Simulation summary

DFT (r2SCAN) predicts that K₂HfNbO₆ [Fm-3m] has a DOS within ~0.2 eV of E$_F$ of 0.521 states/eV per atom. DFT (r2SCAN) predicts that NbVB8 [C2/m] has a DOS within ~0.2 eV of E$_F$ of 0.317 states/eV per atom. r²SCAN+SOC gives Zr2Si [I4/mcm] a DOS within ~0.2 eV of E$_F$ of 0.444 states/eV per atom. MS-PBEl gives Sc5RuAl4 [P4/mmm] a DOS within ~0.2 eV of E$_F$ of 0.361 states/eV per atom. hybrid DFT (HSE06) predicts that HfAg5 [P4/mmm] (+2% biaxial strain in the (001) plane, other dimensions held) has a DOS within ~0.2 eV of E$_F$ of 0.492 states/eV per atom, a strain-induced change in total energy of 8.662 meV/atom and an average in-plane normal stress (+ tensile, − compressive) of 3.483 GPa. WC predicts that MnIrCoGe [F$\bar{4}$3m, no. 216] (pressure: 3 GPa) has a DOS within ~0.2 eV of E$_F$ of 0.271 states/eV per atom, a mean Fermi speed of 5.642 10⁵ m/s, a near-E$_F$ spin polarization of 97.91 % and a maximum local spin moment of 3.246 μ_B. WC+SOC gives GeTe$_2$ [P4$_2$/mnm, no. 136] a DOS within ~0.2 eV of E$_F$ of 0.872 states/eV per atom. BLYP gives VMoC$_2$ [R3m, no. 160] (lattice parameters set to TiMoC$_2$ values) a DOS within ~0.2 eV of E$_F$ of 0.604 states/eV per atom and a mean Fermi speed of 3.088 10⁵ m/s. rVV10 gives Mo$_2$SnS$_6$ [P$\bar{3}$m1, no. 164] (lattice parameters set to Hf$_2$SnS$_6$ values) a DOS within ~0.2 eV of E$_F$ of 0.576 states/eV per atom, a near-E$_F$ spin polarization of 80.04 % and a maximum local spin moment of 1.641 μ_B. hybrid DFT (HSE06) predicts that Ba2CuO2F2 [I4/mmm] (+1.8% shear strain between [110] and [001]) has a DOS within ~0.2 eV of E$_F$ of 0.085 states/eV per atom, a strain-induced change in total energy of 0.420 meV/atom and a stress in shear of 0.466 GPa. BLYP predicts that InAlNSb [P3m1] (remark: doubtful) has a DOS within ~0.2 eV of E$_F$ of 0.204 states/eV per atom and a mean Fermi speed of 4.603 10⁵ m/s. HISS predicts that Mo$_6$RuCo [Pm$\bar{3}$, no. 200] has a DOS within ~0.2 eV of E$_F$ of 0.501 states/eV per atom, a near-E$_F$ spin polarization of 13.78 % and a maximum local spin moment of 2.374 μ_B. TM gives CuNb2Sb3 [P-4m2] (+1.5% uniaxial strain along [001], other dimensions held) a DOS within ~0.2 eV of E$_F$ of 0.627 states/eV per atom, a strain-induced change in total energy of 2.893 meV/atom and an applied uniaxial stress (σ > 0 for tension) of 3.483 GPa. DFT (LDA) predicts that VMo2 [I4/mmm] has a DOS within ~0.2 eV of E$_F$ of 0.531 states/eV per atom and a mean Fermi speed of 7.021 10⁵ m/s. DFT-PBEsol gives TaNbSi$_2$C$_4$ [P3m1, no. 156] a DOS within ~0.2 eV of E$_F$ of 0.370 states/eV per atom, a shear modulus (VRH average) of 90.58 GPa, a VRH-averaged elastic modulus E of 236.9 GPa, a C11 of 379.1 GPa, a C12 of 116.4 GPa and a C13 of 112.6 GPa. optB86b-vdW gives Mo$_3$AlGa$_2$Sb$_3$ [Fmm2, no. 42] (-2.4% biaxial (100) strain at constant perpendicular cell length) a DOS within ~0.2 eV of E$_F$ of 0.129 states/eV per atom.